DFT results

- H⁻ production by DEA to gas-phase SiH(OH)2 with Si(OH)2 as the neutral fragment: ωB97M-V//ωB97X-D3(BJ) (remark: not checked against measurements) thermodynamic threshold energy at 0 K 0.79 eV
- reaction HfCl4(NH3)(g) + e⁻ → HfCl4⁻(g) + NH3(g): CCSD(T)//ωB97X-D3(BJ) (remark: not checked against measurements) thermodynamic threshold energy at 0 K -0.16 eV
- gas-phase electron-impact dissociative ionization e + TeOF4 → TeF4⁺ + O + 2e: ωB97M-V//ωB97X-D3(BJ) (remark: not checked against measurements; unsure, as CCSD(T) disagrees) thermodynamic threshold energy at 0 K 13.83 eV
- gas-phase dissociative ionization e⁻ + IrCp(C4H6) → IrCp⁺ + 1,3-C4H6 + 2 e⁻, ligand: butadiene: B2GP-PLYP-D3(BJ)//ωB97X-D3(BJ) (remark: not checked against measurements) thermodynamic threshold energy at 0 K 11.37 eV
- the gas-phase ion-pair formation e⁻ + Bi(vinyl) → Bi⁺ + C2H3⁻ + e⁻: B2GP-PLYP-D3(BJ)//ωB97X-D3(BJ) (remark: not checked against measurements; an atom's spin-orbit lowering may be too small) thermodynamic threshold energy at 0 K 8.79 eV
- electron-induced heterolytic dissociation ReO3(NH2) → ReO3⁻ + NH2⁺ in the gas phase: B2GP-PLYP-D3(BJ)//ωB97X-D3(BJ) (remark: not checked against measurements) thermodynamic threshold energy at 0 K 11.81 eV
- the gas-phase dissociative ionization e⁻ + ReO3Me → ReO3⁺ + CH3 + 2 e⁻: PBE0-D3(BJ)//ωB97X-D3(BJ) (remark: not checked against measurements) thermodynamic threshold energy at 0 K 14.08 eV
- MoBr(CO) + Br⁺ + 2e⁻ channel in the electron ionization of gas-phase MoBr2(CO): CCSD(T)//ωB97X-D3(BJ) (remark: not checked against measurements) thermodynamic threshold energy at 0 K 14.60 eV
- O⁻ formation via the gas-phase ion-pair process YO + e → O⁻ + Y⁺ + e: PBE0-D3(BJ)//ωB97X-D3(BJ) (remark: not checked against measurements; a ground state's spin is unsure) thermodynamic threshold energy at 0 K 12.01 eV
- gas-phase ion-pair formation e⁻ + Ga(OEt) → Ga⁺ + OEt⁻ + e⁻: r2SCAN-D4//ωB97X-D3(BJ) (remark: not checked against measurements) thermodynamic threshold energy at 0 K 8.59 eV
- gas-phase dissociative electron attachment e⁻ + TeH(NMe2) → Te(NMe2) + H⁻: r2SCAN-D4//ωB97X-D3(BJ) (remark: not checked against measurements) thermodynamic threshold energy at 0 K 1.73 eV
- gas-phase dissociative ionization e⁻ + Rh(EtCp) → Rh + EtCp⁺ + 2 e⁻: r2SCAN-D4//ωB97X-D3(BJ) (remark: not checked against measurements; a ground state's spin is unsure; an atom's spin-orbit lowering may be too small) thermodynamic threshold energy at 0 K 10.81 eV
- gas-phase dissociative ionization e⁻ + GeMeF2 → GeF2 + CH3⁺ + 2 e⁻: CCSD(T)//ωB97X-D3(BJ) (remark: not checked against measurements) thermodynamic threshold energy at 0 K 10.79 eV
- the gas-phase dissociative ionization e⁻ + InHF → InH + F⁺ + 2 e⁻: B2GP-PLYP-D3(BJ)//ωB97X-D3(BJ) (remark: not checked against measurements) thermodynamic threshold energy at 0 K 20.92 eV
- gas-phase dissociative ionization e⁻ + Sn(NMe2)2 → Sn(NMe2)⁺ + NMe2 + 2 e⁻: r2SCAN-D4//ωB97X-D3(BJ) (remark: not checked against measurements) thermodynamic threshold energy at 0 K 8.75 eV
- gas-phase dissociative electron attachment e⁻ + CF3C≡CH → CF3CC⁻ + H, parent molecule: 3,3,3-trifluoropropyne: B2GP-PLYP-D3(BJ)//ωB97X-D3(BJ) (remark: not checked against measurements) thermodynamic threshold energy at 0 K 1.73 eV
- the gas-phase dissociative ionization e⁻ + WH6 → WH5 + H⁺ + 2 e⁻: B2GP-PLYP-D3(BJ)//ωB97X-D3(BJ) (remark: not checked against measurements) thermodynamic threshold energy at 0 K 16.27 eV
- gas-phase dissociative ionization e⁻ + RhMe(CO)3 → Rh(CO)3⁺ + CH3 + 2 e⁻: ωB97M-V//ωB97X-D3(BJ) (remark: not checked against measurements) thermodynamic threshold energy at 0 K 9.69 eV
- gas-phase dissociative ionization e⁻ + Si(CH2SiMe3)F3 → Si(CH2SiMe3)F2 + F⁺ + 2 e⁻: PBE0-D3(BJ)//ωB97X-D3(BJ) (remark: not checked against measurements) thermodynamic threshold energy at 0 K 24.19 eV
- dissociative electron ionisation of isolated Mn(OH) (products: Mn⁺, OH, 2 e⁻): B2GP-PLYP-D3(BJ)//ωB97X-D3(BJ) (remark: not checked against measurements) thermodynamic threshold energy at 0 K 10.57 eV
- O⁻ production by DEA to gas-phase FeOCl2 with FeCl2 as the neutral fragment: B2GP-PLYP-D3(BJ)//ωB97X-D3(BJ) (remark: not checked against measurements; spin-contaminated) thermodynamic threshold energy at 0 K -0.08 eV
- the gas-phase dissociative ionization e⁻ + HfH(NMe2)3 → Hf(NMe2)3 + H⁺ + 2 e⁻: B2GP-PLYP-D3(BJ)//ωB97X-D3(BJ) (remark: not checked against measurements) thermodynamic threshold energy at 0 K 17.08 eV
- TaClBr2 + Br⁺ + 2e⁻ channel in the electron ionization of gas-phase TaClBr3: PBE0-D3(BJ)//ωB97X-D3(BJ) (remark: not checked against measurements; a ground state's spin is unsure) thermodynamic threshold energy at 0 K 15.58 eV
- the gas-phase ion-pair formation e⁻ + WO(NH2) → W(NH2)⁺ + O⁻ + e⁻: PBE0-D3(BJ)//ωB97X-D3(BJ) (remark: not checked against measurements) thermodynamic threshold energy at 0 K 12.67 eV
- Br⁻ production by DEA to gas-phase GeH3Br with GeH3 as the neutral fragment: r2SCAN-D4//ωB97X-D3(BJ) (remark: not checked against measurements) thermodynamic threshold energy at 0 K 0.15 eV
- the gas-phase dissociative electron attachment e⁻ + C2H5Br → CH2BrCH2 + H⁻, parent molecule: bromoethane: CCSD(T)//ωB97X-D3(BJ) (remark: not checked against measurements) thermodynamic threshold energy at 0 K 3.50 eV
- the gas-phase dissociative electron attachment e⁻ + B(NMe3) → B⁻ + NMe3: ωB97M-V//ωB97X-D3(BJ) (remark: not checked against measurements) thermodynamic threshold energy at 0 K 0.58 eV
- polar dissociation of an isolated TaH2Cl2 molecule to TaH2Cl⁺ and Cl⁻ by electron impact: B2GP-PLYP-D3(BJ)//ωB97X-D3(BJ) (remark: not checked against measurements) thermodynamic threshold energy at 0 K 9.27 eV
- gas-phase dissociative ionization e⁻ + Al(EtCp) → Al⁺ + EtCp + 2 e⁻: B2GP-PLYP-D3(BJ)//ωB97X-D3(BJ) (remark: not checked against measurements) thermodynamic threshold energy at 0 K 9.81 eV
- gas-phase ion-pair formation e⁻ + AlH2(vinyl) → AlH(vinyl)⁺ + H⁻ + e⁻: B2GP-PLYP-D3(BJ)//ωB97X-D3(BJ) (remark: not checked against measurements) thermodynamic threshold energy at 0 K 9.63 eV
- gas-phase dissociative electron attachment e⁻ + InMe(NiPr2) → In(NiPr2)⁻ + CH3: ωB97M-V//ωB97X-D3(BJ) (remark: not checked against measurements) thermodynamic threshold energy at 0 K 0.73 eV
- gas-phase dissociative electron attachment e⁻ + TiCl(NMe2)2 → TiCl(NMe2)⁻ + NMe2: r2SCAN-D4//ωB97X-D3(BJ) (remark: not checked against measurements; a ground state's spin is unsure) thermodynamic threshold energy at 0 K 2.90 eV